Simulation summary

Task: estimate the r2SCAN result for V4AuC2As [P-6m2].
Answer: Au atomic magnetic moment μ(Au) 0.05 μB